DFT results

CaBiTiO5 in P21/c | r2SCAN | nearest neighbours (Ti–O) 1.83 Å | nearest neighbours (Bi–O) 2.17 Å | nearest neighbours (Ca–O) 2.23 Å